Computed values

aluminum nitride, As_i diffusion, path: the lowest for long-range travel, charge -1 by hybrid DFT (HSE06) (remark: a rival form or path lies close; not checked against measurements) => lowest principal value of the migration dipole tensor, P_saddle − ⟨P_ground⟩ with the ground state averaged over its orientations (positive when it dilates the lattice) -4.9 eV, ΔP_2 (ΔP_1 ≤ ΔP_2 ≤ ΔP_3), principal values of the saddle-point elastic dipole minus the orientation-averaged ground-state dipole, positive = expansive -3.9 eV, ΔP_max, largest principal elastic dipole of the transition state after subtracting the orientation-averaged ground-state dipole (positive for dilatation of the crystal) 12.6 eV
disilicon dinitride oxide (Cmc21), H_i diffusion, path: the lowest for long-range travel along one line, charge -1 by DFT (r2SCAN) (remark: a rival form or path lies close; not checked against measurements) => lowest principal value of the migration dipole tensor, P_saddle − ⟨P_ground⟩ with the ground state averaged over its orientations (positive when it dilates the lattice) -7.6 eV, ΔP_2 (ΔP_1 ≤ ΔP_2 ≤ ΔP_3), principal values of the saddle-point elastic dipole minus the orientation-averaged ground-state dipole, positive = expansive -2.8 eV, ΔP_max, largest principal elastic dipole of the transition state after subtracting the orientation-averaged ground-state dipole (positive for dilatation of the crystal) -1.2 eV
gallium nitride, B_i diffusion, path: the lowest for long-range travel within one plane, charge +1 by DFT-PBEsol (remark: a rival form or path lies close; not checked against measurements) => lowest principal value of the migration dipole tensor, P_saddle − ⟨P_ground⟩ with the ground state averaged over its orientations (positive when it dilates the lattice) -16.4 eV, ΔP_2 (ΔP_1 ≤ ΔP_2 ≤ ΔP_3), principal values of the saddle-point elastic dipole minus the orientation-averaged ground-state dipole, positive = expansive -5.3 eV, ΔP_max, largest principal elastic dipole of the transition state after subtracting the orientation-averaged ground-state dipole (positive for dilatation of the crystal) 6.1 eV
ferroelectric orthorhombic hafnium oxide, Ru_i diffusion, path: the lowest for long-range travel along one line, charge +1 by hybrid DFT (HSE06) (remark: a rival form or path lies close; the supercell may bias an open shell's anisotropy; not checked against measurements) => lowest principal value of the migration dipole tensor, P_saddle − ⟨P_ground⟩ with the ground state averaged over its orientations (positive when it dilates the lattice) -7.4 eV, ΔP_2 (ΔP_1 ≤ ΔP_2 ≤ ΔP_3), principal values of the saddle-point elastic dipole minus the orientation-averaged ground-state dipole, positive = expansive 4.2 eV, ΔP_max, largest principal elastic dipole of the transition state after subtracting the orientation-averaged ground-state dipole (positive for dilatation of the crystal) 18.4 eV
β-gallium oxide (C2/m), Ge_i diffusion, path: the lowest for long-range travel along one line, charge +2 by hybrid DFT (HSE06) (remark: a rival form or path lies close; not checked against measurements) => lowest principal value of the migration dipole tensor, P_saddle − ⟨P_ground⟩ with the ground state averaged over its orientations (positive when it dilates the lattice) -6.9 eV, ΔP_2 (ΔP_1 ≤ ΔP_2 ≤ ΔP_3), principal values of the saddle-point elastic dipole minus the orientation-averaged ground-state dipole, positive = expansive -5.0 eV, ΔP_max, largest principal elastic dipole of the transition state after subtracting the orientation-averaged ground-state dipole (positive for dilatation of the crystal) 3.5 eV
ordered Hf0.5Zr0.5O2 (Pc), Au_i diffusion, an ordered alloy, path: the lowest for long-range travel along one line, charge +3 by DFT (r2SCAN) (remark: depends on the cell's size; a rival form or path lies close; not checked against measurements) => lowest principal value of the migration dipole tensor, P_saddle − ⟨P_ground⟩ with the ground state averaged over its orientations (positive when it dilates the lattice) -18.9 eV, ΔP_2 (ΔP_1 ≤ ΔP_2 ≤ ΔP_3), principal values of the saddle-point elastic dipole minus the orientation-averaged ground-state dipole, positive = expansive -4.6 eV, ΔP_max, largest principal elastic dipole of the transition state after subtracting the orientation-averaged ground-state dipole (positive for dilatation of the crystal) 10.5 eV
gallium arsenide, vacancy-assisted diffusion of substitutional Sn on Ga sites, path: the lowest for long-range travel, charge -2 by hybrid DFT (HSE06) (remark: a rival form or path lies close; the same calculation in r2SCAN missed its lab check) => lowest principal value of the migration dipole tensor, P_saddle − ⟨P_ground⟩ with the ground state averaged over its orientations (positive when it dilates the lattice) -3.2 eV, ΔP_2 (ΔP_1 ≤ ΔP_2 ≤ ΔP_3), principal values of the saddle-point elastic dipole minus the orientation-averaged ground-state dipole, positive = expansive 0.0 eV, ΔP_max, largest principal elastic dipole of the transition state after subtracting the orientation-averaged ground-state dipole (positive for dilatation of the crystal) 5.5 eV
aluminum arsenide, H_i diffusion, path: the lowest for long-range travel, charge -1 by DFT-PBEsol (remark: not checked against measurements) => lowest principal value of the migration dipole tensor, P_saddle − ⟨P_ground⟩ with the ground state averaged over its orientations (positive when it dilates the lattice) -3.8 eV, ΔP_2 (ΔP_1 ≤ ΔP_2 ≤ ΔP_3), principal values of the saddle-point elastic dipole minus the orientation-averaged ground-state dipole, positive = expansive -3.3 eV, ΔP_max, largest principal elastic dipole of the transition state after subtracting the orientation-averaged ground-state dipole (positive for dilatation of the crystal) 9.9 eV
silicon, Mg_i diffusion, path: the lowest for long-range travel, charge +2 by hybrid DFT (HSE06) (remark: the same calculation in r2SCAN missed its lab check) => lowest principal value of the migration dipole tensor, P_saddle − ⟨P_ground⟩ with the ground state averaged over its orientations (positive when it dilates the lattice) -2.1 eV, ΔP_2 (ΔP_1 ≤ ΔP_2 ≤ ΔP_3), principal values of the saddle-point elastic dipole minus the orientation-averaged ground-state dipole, positive = expansive 5.1 eV, ΔP_max, largest principal elastic dipole of the transition state after subtracting the orientation-averaged ground-state dipole (positive for dilatation of the crystal) 5.1 eV
cubic boron nitride, Cl_i diffusion, path: the lowest for long-range travel, charge +1 by DFT-PBEsol (remark: not checked against measurements) => lowest principal value of the migration dipole tensor, P_saddle − ⟨P_ground⟩ with the ground state averaged over its orientations (positive when it dilates the lattice) -21.6 eV, ΔP_2 (ΔP_1 ≤ ΔP_2 ≤ ΔP_3), principal values of the saddle-point elastic dipole minus the orientation-averaged ground-state dipole, positive = expansive -8.1 eV, ΔP_max, largest principal elastic dipole of the transition state after subtracting the orientation-averaged ground-state dipole (positive for dilatation of the crystal) 20.8 eV
zinc oxide, vacancy-assisted diffusion of substitutional N on O sites, path: the lowest for long-range travel within one plane, charge +1 by hybrid DFT (HSE06) (remark: a rival form or path lies close; not checked against measurements) => lowest principal value of the migration dipole tensor, P_saddle − ⟨P_ground⟩ with the ground state averaged over its orientations (positive when it dilates the lattice) -4.7 eV, ΔP_2 (ΔP_1 ≤ ΔP_2 ≤ ΔP_3), principal values of the saddle-point elastic dipole minus the orientation-averaged ground-state dipole, positive = expansive 1.3 eV, ΔP_max, largest principal elastic dipole of the transition state after subtracting the orientation-averaged ground-state dipole (positive for dilatation of the crystal) 5.4 eV
ZrSiO4 (I41/amd), Na migration by the interstitial mechanism, path: the lowest for long-range travel along one line, charge +1 by DFT-PBEsol (remark: not checked against measurements) => lowest principal value of the migration dipole tensor, P_saddle − ⟨P_ground⟩ with the ground state averaged over its orientations (positive when it dilates the lattice) -1.6 eV, ΔP_2 (ΔP_1 ≤ ΔP_2 ≤ ΔP_3), principal values of the saddle-point elastic dipole minus the orientation-averaged ground-state dipole, positive = expansive 1.1 eV, ΔP_max, largest principal elastic dipole of the transition state after subtracting the orientation-averaged ground-state dipole (positive for dilatation of the crystal) 2.1 eV